| formula | symmetry | system | method | D(E) averaged from about 0.4 eV below to about 0.4 eV above EF [states/eV per atom] |
|---|---|---|---|---|
| IrBa₂O₆ | #225 | - | PBEsol | 0.572 |
| PtRh₂Sc | #123 | - | OFR2 | 0.863 |
| Ti₅Se₄ | #87 | Li_{Ti} center (12-fold site), Li doping level: 6.67% | PBEsol | 0.710 |
| Hf3Ti4N7 | R-3m | H substituting for N (site 4 of 4), 4.76% H | PBEsol | 0.364 |